Calculated properties

DFT-r2SCAN predicts that TiVO4 in Cmmm (+1% uniaxial strain along [001]) has a net magnetic moment of 0.17 μB per atom. DFT-HSE06 predicts that Cr₂ScCuSe₆ in R3, rhombohedral (on the lattice of CuAlCr2Se6) has a calculated band gap of 0.00 eV.